Calculated properties

According to PET-OMAD-S (machine-learned potential), TiWN2 (P4/mmm) has an energy of formation of -0.96 eV per atom. According to PBEsol, Ba2PbSnO6 (P4/mmm) (-1% uniaxial strain along [110]) has a calculated band gap of 0.00 eV. At the PBEsol level, ordered Sn0.5Si0.5O2 (P2) (-0.75% uniaxial strain along [010]) (remark: doubtful) shows a hole mass (harmonic mean over directions) of 5.091 m_e. At the PET-OMat-S (machine-learned potential) level, BaSrTi2O6 (BST 50/50) (P4/mmm) (remark: doubtful: the cells may differ in a second way, such as a distortion that only some of them made, so their differences needn't come from the stated change) shows an energy relative to the Amm2 order of 9.505 meV/atom. According to PBE, WVSi4 (C2/m) has an energy of formation of -0.39 eV per atom. At the PBE level, Lu2Co3Si5 (Ibam) shows a net moment of 0.03 μB per atom. Experimentally, unstrained WS2 (3R, R3m) has a smallest direct gap of 2.06 eV (77 K, A exciton transition energy, exciton binding not added). According to HSE06@PBE, 3R-WS2 (R3m) (-2.25% biaxial strain in the (0001) plane, other dimensions held) has a calculated smallest direct gap of 2.856 eV. According to PBE, ordered Sc0.5Ga0.5N (P3m1) has a lattice constant a of 3.391 Å, a lattice constant c of 5.313 Å, a density of 4.479 g/cm³, a mean distance to the nearest neighbour of 2.007 Å, a shortest distance from Sc to its first shell of neighbours of 2.056 Å and a longest distance from Sc to its first shell of neighbours of 2.153 Å. At the PBE level, ScTaO4 (P21/c) (-1.2% biaxial strain in the (001) plane) shows a volume of 11.9 Å³ per atom. At the PBE level, InScY2N4 (R3m) shows a mean electron mass of 0.38 electron masses. At the SevenNet-l3i5 (machine-learned potential) level, AlBiSc2O6 (R3) shows an elastic constant C44 of 68.12 GPa, a Poisson's ratio (Hill average) of 0.291, a longitudinal speed of sound in a polycrystal of 6.308 km/s, a transverse speed of sound in a polycrystal of 3.422 km/s and an elastic Debye temperature of 498.0 K. At the PBEsol level, In2NP (R-3m) shows a volume of 16.4 Å³ per atom.